First-principles data

Task: estimate the r2SCAN+rVV10 result for (1,3-cyclohexadiene)(p-cymene)ruthenium adsorbed on clean TiN(100) surface (in-plane cell area 1.16 nm²) (remark: crowded by its periodic images; the adsorbed molecule has a nearly broken bond).
Answer: shortest Ru–N distance between the molecule and the surface (Ru in the molecule, N in the surface) 2.08 Å, shortest H–Ti distance between the molecule and the surface (H in the molecule, Ti in the surface) 1.96 Å, shortest C–Ti distance between the molecule and the surface (C in the molecule, Ti in the surface) 2.55 Å, maximum relative elongation of the molecule's Ru–C bonds on adsorption 77 % and net charge of the adsorbed molecule by Bader charge analysis -0.70 e

Task: estimate the transition-state theory on r2SCAN+rVV10 result for the reaction O-H* + Al(iBu)3 → O-Al(iBu)2* + isobutane (Al(iBu)3 = triisobutylaluminium) at a full inhibitor layer of (dimethylamino)trimethylsilane (bound by SiMe3(NMe2) + H* → SiC3H9* + C2H7N; 2.8 per nm²), less one molecule per cell, on OH-terminated amorphous SiO2 (4.1 OH nm⁻²) (1.45 nm² supercell, gas pressure 10 Pa) (remark: not checked against measurements; one patch of a glass that a learned potential made; the slab has a lower form; with estimated vibrations).
Answer: Arrhenius activation energy of the surface reaction starting from the adsorbed state at 250 °C 0.65 eV, log10(ν / s⁻¹) of the reaction out of the adsorbed state at 250 °C 13.1, log10 of the rate constant from the adsorbed state in s⁻¹ at 250 °C 6.8, decadic logarithm of the reverse reaction rate constant, k in s⁻¹, at 250 °C -10.8, Arrhenius activation energy for desorption of the gaseous product at 250 °C 0.28 eV and log10 of the pre-exponential factor for product desorption in s⁻¹ at 250 °C 15.3

Task: estimate the transition-state theory on optB88-vdW//r2SCAN+rVV10 result for WOCl4 adsorbed on a full inhibitor layer of (dimethylamino)trimethylsilane (bound by SiMe3(NMe2) → SiC5H14N* + ½ H2; 2.0 per nm²), less one molecule per cell, on bare W(110) (1.48 nm² cell) (remark: not checked against measurements; with estimated vibrations).
Answer: Arrhenius desorption activation energy of the intact molecule at 400 °C 4.05 eV, log10 of the molecular desorption rate constant in s⁻¹ at 250 °C -21.4, log10 of the molecular desorption rate constant in s⁻¹ at 400 °C -12.6 and log10 of the molecular desorption rate constant in s⁻¹ at 550 °C -7.1

Task: estimate the transition-state theory on ωB97M-V//r2SCAN+rVV10 result for the reaction C6H15Si* + H2O → C6H16OSi + H* at a full inhibitor layer of butyl(dimethylamino)dimethylsilane (bound by SiMe2(nBu)(NMe2) + H* → SiC6H15* + C2H7N; 2.5 per nm²) on amorphous HfO2 with 6.7 OH per nm² (1.19 nm² cell, gas at 10 Pa) (remark: r2SCAN+rVV10 missed its lab check on layers' densities and losses; one patch of a glass that a learned potential made; the saddle may be that of another motion; with estimated vibrations).
Answer: log10 of the rate constant from the adsorbed state in s⁻¹ at 250 °C 1.7